First-principles data

OFR2 predicts that Li2RaSiS4 in I-42m, no. 121 has a mean atomic volume of 22.2 Å^3/atom.
Hartree-Fock gives K2CaZrS4 in P2/m, no. 10 a lowest zone-center optical phonon frequency (negative if imaginary) of 80.31 cm⁻¹.